Computed values

Crystal	Space group	Case	Functional	Result
SrNiHf7O16	P1	-	r²SCAN	shear modulus G 87 GPa; E-modulus 225 GPa
CaY2Te4	P2/m	interstitial H	the study of a defect (r²SCAN+rVV10, against HSE06's band edges)	ΔHf of the defect at EF = E_VBM + Eg/2 in its most favorable growth limit 1.51 eV
Ba3ZrNb2O9	P63/mmc	-	HSE	theoretical band gap Eg 1.40 eV
La2Sc2O5	Imma	-	r²SCAN+rVV10	net magnetic moment μ 0.00 Bohr magnetons per atom
Sr2Y2Hf2O9	P-3c1	-	HSE	volume per atom 14.4 Å3/atom
MgHfIn2	P4/mmm	-	r²SCAN	volume per atom 21.1 Å3/atom
Ruddlesden–Popper Sr3Ti2O7	-	-	r²SCAN	D_calc 5.05 g/cc; signed distance to the hull of all other phases (positive above) -2 meV per atom; atomization energy per atom 6.28 eV/atom
Hf5RhSb2	I4/mcm	-	LDA	D_calc 13.05 g/cc; signed distance to the hull of all other phases (positive above) 45 meV per atom; density of states at the Fermi level 1.09 per eV per atom
TlSc3N2(10-11) slab	P63/mmc	-	r²SCAN	surface energy per unit area 1.45 J/m2
NbRhGe	Pnma	-	r²SCAN	D_calc 9.65 g/cc; signed distance to the hull of all other phases (positive above) -109 meV per atom; atomization energy per atom 5.91 eV/atom; density of states at the Fermi level 0.20 per eV per atom
zincblende beryllium telluride	-	Be-site Ag	the study of a defect (r²SCAN, against HSE06's band edges)	ΔHf of the defect at EF = E_VBM + Eg/2 in its most favorable growth limit 0.28 eV
Fe5Co4	I4/mmm	(310) surface	r²SCAN	surface energy per unit area 2.89 J/m2